DFT results

## ordered W₀.₅Mo₀.₅S₂, two-dimensional (2D) nanosheet, -0.5% in-plane biaxial strain
HSE06@PBE results
calculated band gap Eg: 2.32 eV

## orthorhombic ZrTi₂Cd₂Sn₂ (Fmmm, #69)
PBEsol results
calculated band gap Eg: 0.00 eV

## orthorhombic Li₄TiO₄ (Cmcm, #63)
HSE06 results
calculated band gap Eg: 6.44 eV

## WMo2S4Se2 (P3m1), +1.5% uniaxial strain along [1-100]
PBE0@PBE results
calculated band gap Eg: 1.71 eV

## monoclinic MnFe₃ (C2/m, #12), +4.5% uniaxial strain parallel to [001]
PBE results
calculated band gap Eg: 0.00 eV

## tetragonal CaCu₂Si₂ (I4/mmm, #139)
PBE+SOC results
calculated band gap Eg: 0.00 eV

## trigonal BeZn₂S₂Se (P3m1, #156)
HSE06@PBE results
calculated band gap Eg: 3.08 eV

## Sr2ZrTiO6 (I4/m)
HSEsol results
calculated band gap Eg: 4.21 eV

## CuAu-ordered Ga₀.₅In₀.₅Sb (P-4m2, #115), under 1.5 GPa pressure
r2SCAN0 results
calculated band gap Eg: 1.40 eV
observed: Ga0.5In0.5Sb (alloy, F-43m) at ambient pressure: band gap = 0.34 eV

## Nb3NiZn (I4mm), +0.8% uniaxial strain along [100]
PBE results
calculated band gap Eg: 0.00 eV

## hexagonal AlBNSb (P-6m2, #187)
LDA results
calculated band gap Eg: 0.00 eV

## Zn2Cd2Se3Te (Pmm2)
HSE06@PBE results
calculated band gap Eg: 1.13 eV